Calculated properties

Crystal & Case & Theory & Result \\
\hline
the second transition state in the aqueous cleavage of the Si-H bond of Si(OSiH3)2(SiH3)-H (a cluster model of silicon's native oxide) by NH2O⁻ & 3 further explicit waters, etchant at 1 mol/L, associative path; at this point: Si-H breaks and H transfer & B3LYP-D4/C-PCM & interatomic distance r(Si-H) for the bond to the departing group 2.448 Å; imaginary frequency magnitude 1260 cm-1 \\
intermediate in the aqueous cleavage of the Si-H bond of Si(OSiH3)2(SiH3)-H (a cluster model of silicon's native oxide) by HF2⁻ & 3 further explicit waters, etchant at 1 mol/L, associative path; at this point: adduct & B3LYP-D4/C-PCM & interatomic distance r(Si-H) for the bond to the departing group 1.484 Å; internuclear separation R(Si–F) of the new bond 1.836 Å; bond angle between the newly attached and departing groups 86 degrees \\
third intermediate in the aqueous cleavage of the Si-H bond of SiF3-H by NH2O⁻ & 3 further explicit waters, etchant at 1 mol/L, associative path; at this point: adduct & B3LYP-D4/C-PCM & interatomic distance r(Si-H) for the bond to the departing group 1.504 Å \\
first transition state in the aqueous cleavage of the Si-H bond of SiH2(GeH3)-H (a cluster model of SiGe) by OH⁻ with N(CH3)4⁺ & 3 further explicit waters, etchant at 1 mol/L, its parts already together, associative path; at this point: Si-O forms & B3LYP-D4/C-PCM & interatomic distance r(Si-H) for the bond to the departing group 1.480 Å; imaginary frequency magnitude 102 cm-1; interatomic distance r(Si-O) for the developing bond 2.426 Å; angle between the forming bond and the leaving-group bond 79 degrees \\